Simulation summary

| formula | symmetry | case | functional | result |
|---|---|---|---|---|
| ZnSe | P42/mnm | - | r²SCAN shifted to the HSE06 gap | calculated onset above band gap 0.04 eV; onset of direct absorption at 10 per μm 3.88 eV; direct absorption at 589 nm 0.00 per μm; efficiency of an ideal solar cell 0.5 μm thick by direct absorption 10.7 % |
| CaBi2NpO8 | Cmmm | - | r²SCAN | resistivity times mean free path along worst axis 201 ×10⁻¹⁶ Ω m²; spin polarisation of current -35 % |
| La2AgIn8 | P4/mmm | - | r²SCAN | colour CIELAB (L*) 88; colour CIELAB (a*) -2; colour CIELAB (b*) 6; colour CIELAB (C*) 6 |
| (H3O)2HfF6 | P-3m1 | - | r²SCAN+rVV10 | energy of formation -2.25 eV per atom |
| LiUZrS4 | Imma | - | r²SCAN | sizes of spin moments (with spin-orbit coupling, U) 2.12 μB; sizes of spin moments (with spin-orbit coupling, Zr) 0.19 μB; net spin moment (with spin-orbit coupling) 2.76 μB per formula unit |
| KNi2O4 | P-1 | - | r²SCAN+U | volume 12.5 Å³ per atom |
| TaNi6Zn | P4/mmm | - | r²SCAN | field gradient Vzz (Ta) 1.92 ×10²¹ V/m²; field gradient's asymmetry (Ta) 0.00; quadrupole coupling size (Ta) 147 MHz; highest NQR line (Ta) 31.5 MHz; field gradient Vzz (Zn) 0.59 ×10²¹ V/m²; field gradient's asymmetry (Zn) 0.00 |
| Ca2ZnSi3 | Fmmm | - | r²SCAN | wavelength (dip in reflectance) 620 nm; reflectance (dip in reflectance) 28 % |
| LaRhAl6 | P4/mmm | - | r²SCAN | field gradient Vzz (La) 9.24 ×10²¹ V/m²; field gradient's asymmetry (La) 0.00; quadrupole coupling size (La) 46.0 MHz; highest NQR line (La) 9.86 MHz; field gradient Vzz (Rh) 2.60 ×10²¹ V/m²; field gradient's asymmetry (Rh) 0.00 |
| K2Co(SeO3)2 | C2/m | - | r²SCAN+U | volume 14.8 Å³ per atom |
| C28H12F2I2N4S12 | P-1 | - | r²SCAN+rVV10 | calculated band gap 0.00 eV |
| NiCo3O8 | C2/m | - | r²SCAN+U | energy above hull 213 meV/atom; density 4.95 g/cm³ |
| CaLa2Cu | Cmcm | - | r²SCAN | states at the Fermi level 0.91 per eV per atom |
| Rb3Ca2Br2Cl5 | I4/mmm | - | r²SCAN+rVV10 | electron mass (in the ab plane) 0.41 m_e; electron mass (along c) 0.45 m_e |
| LiSrNb2O6F | I-4m2 | - | r²SCAN shifted to the HSE06 gap | onset of direct absorption at 1 per μm 4.16 eV; calculated onset above band gap 0.77 eV; onset of direct absorption at 10 per μm 4.44 eV; direct absorption at 589 nm 0.00 per μm; efficiency of an ideal solar cell 0.5 μm thick by direct absorption 0.0 % |
| Ca2Rh2Sb | C2/c | - | r²SCAN | reflectance (450 nm) 49 %; reflectance (550 nm) 51 %; reflectance (633 nm) 53 %; reflectance (650 nm) 53 % |
| Ag5(PO4)Se | P4/nmm | - | r²SCAN | elastic constant (C11) 88.6 GPa; elastic constant (C12) 56.2 GPa; elastic constant (C13) 60.4 GPa; elastic constant (C33) 99.7 GPa; elastic constant (C44) 25.8 GPa; elastic constant (C66) 27.2 GPa |
| CaMgIrGe2 | I-4m2 | iridium-193 Mössbauer spectra | r²SCAN | isomer shift against Ir metal (Ir) -0.31 mm/s |
| TiSnSe4 | P2/m | - | r²SCAN+rVV10 | mean interband ε2 from 800 to 2500 nm 9.2 |
| BaGeTeO6 | P312 | - | r²SCAN | electrons per atom (filled shells, Ba 5p) 5.9; band centre from the valence band top (filled shells, Ba 5p) -9.59 eV; electrons per atom (filled shells, Ge 4s) 0.6; band centre from the valence band top (filled shells, Ge 4s) -6.94 eV; electrons per atom (filled shells, Ge 4p) 0.9; band centre from the valence band top (filled shells, Ge 4p) -3.87 eV |
| Na2MoO3(SeO3) | P213 | - | r²SCAN | electrons per atom (filled shells, Mo 4d) 3.4; band centre from the valence band top (filled shells, Mo 4d) -3.47 eV; electrons per atom (filled shells, Se 4p) 2.1; band centre from the valence band top (filled shells, Se 4p) -4.34 eV; electrons per atom (filled shells, O 2p) 4.8; band centre from the valence band top (filled shells, O 2p) -1.93 eV |
| Ba2Zr2O5 | P4/mmm | - | r²SCAN | wavelength (dip in reflectance) 520 nm; reflectance (dip in reflectance) 10 % |
| GdCu2O4 | C2/c | - | r²SCAN shifted to the HSE06 gap | calculated onset above band gap 0.05 eV; onset of direct absorption at 10 per μm 1.91 eV; direct absorption at 589 nm 18 per μm; efficiency of an ideal solar cell 0.5 μm thick by direct absorption 21.7 % |
| HfCu3Zn | P21/m | - | r²SCAN | interband ε2 (0.5 eV) 91; interband ε2 (0.75 eV) 61; interband ε2 (1 eV) 39; interband ε2 (1.25 eV) 34; interband ε2 (1.5 eV) 28; interband ε2 (2 eV) 17 |
| C8H7FO2 | P21/c | - | r²SCAN+rVV10 | distance to the next valence band 0.00 eV |
| Cu6GaSi | P-6m2 | - | r²SCAN | elastic constant (C11) 224 GPa; elastic constant (C12) 125 GPa; elastic constant (C13) 110 GPa; elastic constant (C33) 272 GPa; elastic constant (C44) 56.4 GPa |
| C12H30N4O4 | P-1 | - | r²SCAN+rVV10 | volume 7.6 Å³ per atom |
| Sr2Pd3GaSi4 | P-4m2 | - | r²SCAN | volume 18.6 Å³ per atom |
| Ba3Ag9Zn2 | Immm | - | r²SCAN | colour CIELAB (L*) 83; colour CIELAB (a*) 2; colour CIELAB (b*) 2; colour CIELAB (C*) 2 |
| Ni2GaSbO6 | R3 | - | r²SCAN+U | shear modulus 94.8 GPa; Young's modulus 246 GPa; Poisson ratio 0.30; density 6.52 g/cm³; hydrostatic bulk modulus 202 GPa; universal anisotropy index 0.11 |
| PSe | C2/m | - | HSE | calculated least direct gap 1.81 eV; calculated band gap with spin-orbit coupling 1.39 eV |
| Ru2Rh5Pt2 | P-1 | - | r²SCAN | absorption of a small sphere in water (400 to 700 nm) 6.3 μm²/μm³; absorption of a small sphere in water (700 to 1350 nm) 1.4 μm²/μm³ |